Simulation summary

A neutral Sb antisite on the Cu site (Sb(Cu)) in CuEuSb (P63/mmc) (24-atom supercell) was studied in HSE12, where its near-E_F spin polarization equals 47.50 %, its total magnetization of the cell equals 56.13 μ_B and its maximum atom-resolved spin moment equals 6.986 μ_B.